Simulation summary

* Sn$_{2}$SSe, two-dimensional crystal: DFT (PBEsol) average two-dimensional elastic modulus E$_{2D}$ 37.08 N/m
* MoSSe, two-dimensional crystal: PET-OMat-S (machine-learned potential) average two-dimensional elastic modulus E$_{2D}$ 80.88 N/m
* GaTe, two-dimensional crystal: PET-OMat-S+D3(BJ) (machine-learned potential) average two-dimensional elastic modulus E$_{2D}$ 57.40 N/m
* AlN, two-dimensional crystal: SevenNet-0 (machine-learned potential) average two-dimensional elastic modulus E$_{2D}$ 109.7 N/m